Computed values

Ge2Si5H2 (Cm) / r²SCAN+D4 / rigidity modulus 20 GPa / elastic modulus (E) 46 GPa
Sr4Ti3Nb2O15 (R-3m) / r²SCAN / rigidity modulus 116 GPa / elastic modulus (E) 291 GPa
K2Ir8BeAl5Ge2 (I4/mmm) / r²SCAN+rVV10 / rigidity modulus 43 GPa / elastic modulus (E) 102 GPa
VW3C4 (vanadium tungsten carbide) (P6_3/mmc) / r²SCAN / rigidity modulus 249 GPa / elastic modulus (E) 612 GPa